DFT results

Task: estimate the DFT-HSE06 result for ordered Hf₁.₅Ti₀.₅Ni₂GaBi (space group C2, monoclinic).
Answer: average distance from Hf to its 10 nearest neighbors 2.831 Å and average distance from Ti to its 10 nearest neighbors 2.807 Å